First-principles data

According to PBE, a neutral Sn vacancy (site 2 of 4) in Sn4Ge2Se3Te3 (P3m1) (36-atom cell, from the pure elements) (remark: doubtful: it includes the strain energy of another functional's geometry) has a ΔE_f of 0.87 eV.
According to SevenNet-l3i5 (machine-learned potential), a neutral Ni-on-Sn antisite in Ni3Sn (P63/mmc) (24-atom cell, Sn-rich) has a ΔE_f of 1.44 eV.